With r2SCAN+rVV10, we obtain for tetragonal Mn₄Ti₃V in P4/mmm (remark: doubtful: the average over energy may be far from the value at the Fermi level itself, and can even change the other way) a density of states within about 0.4 eV of the Fermi energy of 1.006 states/eV per atom.
Calculations on the (010) monoclinic F₆Mn₂Sr surface in C2/m (4.1 Å thin film) with CHGNet 0.3.0 (machine-learned potential) (remark: not the ground state) yield a surface formation energy of 0.3 J/m².
With DFT-r2SCAN, we obtain for Y2VO5 in C2/c a calculated largest energy gap near the Fermi level of 2.720 eV and a calculated gap between the highest occupied and lowest unoccupied levels of 0.696 eV.
Calculations on Nb substituting for W (next to 6 Te) in W2Mo2S3Te5 in P3m1 (25% Nb) with r2SCAN+rVV10 (remark: doubtful: the moment doesn't fit the electron count, so bands are partly filled on this k-mesh) yield a net spin magnetic moment per cell of 0.855 μB and a maximum local spin moment of 0.390 μB.